Calculated properties

At the DFT (LDA) level, a (010)-oriented surface of InCsBr3 (space group P-1, no. 2) (d_slab = 22.5 Å) shows an electron affinity of 3.5 eV.

According to EV93, a (100)-oriented surface of HgLi2SiSe4 (space group I-42m, no. 121) (d_slab = 8.6 Å) has an electron affinity of 3.9 eV.

According to hybrid DFT (HSE06), a (001)-oriented surface of TaLaO4 (space group I41/a, no. 88) (d_slab = 8.6 Å) has an electron affinity of 2.0 eV.

According to HSE12s, the (100) surface of Na2BaSiSe4 (space group I-42m) (7.4 Å film) has an electron affinity of 3.3 eV.

At the BLYP level, the (001) surface of Ca2WO5 (space group C2) (10.7 Å film) shows an electron affinity of 1.4 eV.

At the HISS+SOC level, the (11-20) surface of InGa3P3Sb (space group P3m1) (6.0 Å film) shows an electron affinity of 4.3 eV.

At the vdW-DF3-opt2 level, a (100)-oriented surface of Pb4Se3Te (space group P21/m, no. 11) (d_slab = 10.1 Å) (remark: doubtful: the cells may differ in a second way, such as a distortion that only some of them made, so their differences needn't come from the stated change) shows an electron affinity of 3.8 eV.

At the DFT (LDA) level, a (010)-oriented surface of Zn3MgSeTe3 (space group Cm, no. 8) (d_slab = 4.3 Å) shows an electron affinity of 3.2 eV.

According to DFT-PBEsol, a (100)-oriented surface of AuFr5Br4 (space group I4/mmm, no. 139) (d_slab = 5.2 Å) has an electron affinity of 1.6 eV.

According to DFT-PBEsol, a (100)-oriented surface of BiAgRb2Cl6 (space group I4/m, no. 87) (d_slab = 7.3 Å) has an electron affinity of 3.5 eV.

At the DFT (r2SCAN) level, antimony at the calcium position in a sheet of CaFAt (1-in-8 replacement) (remark: doubtful) shows an electron affinity of 4.1 eV.

According to DFT (LDA), a (100)-oriented surface of Al3Ga2PAs4 (space group Imm2, no. 44) (d_slab = 8.0 Å) has an electron affinity of 4.2 eV.